Simulation summary

r2SCAN predicts that tetragonal AlScN2 [P4/mmm, No. 123] has a ΔE_mix vs. Fm-3m ScN and Fm-3m AlN of 221.6 meV atom⁻¹.
LDA gives Sc3AlN4 [Pm-3m] a ΔE_mix vs. Fm-3m ScN and Fm-3m AlN of 121.3 meV atom⁻¹.
revTPSS predicts that cubic Al3ScN4 [Pm-3m, No. 221] (remark: doubtful: it includes the strain energy of another functional's geometry) has a ΔE_mix vs. Fm-3m ScN and Fm-3m AlN of 182.1 meV atom⁻¹.